Simulation summary

- CdMe2 adsorbed on α-cristobalite SiO2(101) with 4.9 single silanols per nm², coverage 0.61 per nm², intact: r²SCAN+rVV10 (remark: this method missed its lab check) adsorption energy, negative when adsorption is favourable -0.60 eV
- ZnMe2 adsorbed on Si(100)-(2×1), with one OH and one H on each dimer, and every OH on the same side of the row, coverage 0.85 per nm², intact: rev-vdW-DF2//r²SCAN+rVV10 (remark: not checked against measurements) adsorption energy, negative when adsorption is favourable -0.43 eV
- Sn(NMe2)4 adsorbed on hydroxylated monoclinic HfO2(-111), with 2.3 terminal OH and 2.3 bridging OH per nm², coverage 0.76 per nm², intact: ωB97M-V//r²SCAN+rVV10 (remark: not checked against measurements; at best metastable, as a reacted form is lower in r2SCAN+rVV10) adsorption energy, negative when adsorption is favourable -2.50 eV
- atomic Cl adsorbed on amorphous Al2O3 with 7.2 F per nm², coverage 0.90 per nm²: HSE06-D3//r²SCAN+rVV10 (remark: not checked against measurements; one small patch, and a learned potential made the glass; the surface is metastable, as it has a lower form; a bond of the surface opens) adsorption energy, negative when adsorption is favourable -0.75 eV, energy of adsorption from half an isolated Cl2 molecule 0.56 eV